In on P's site near the interface of Al2O3 on In-terminated InP(001), 7.8 Å into the InP from interface 2, the lower cation-terminated (001) face of InP against Al2O3, at a site bonded to 4 In | HSE06 (remark: one site in one model; one charge is only metastable; this method missed its lab check) | vertical level above valence band of InP (charge -1 to -2): 1.62 eV | relaxation energy after the vertical transition (charge -1 to -2): 0.26 eV | vertical level above valence band of InP (charge -2 to -1): 1.12 eV | relaxation energy after the vertical transition (charge -2 to -1): 0.25 eV | mass-weighted displacement ΔQ between the charge states (-1/-2): 3.3 amu^½ Å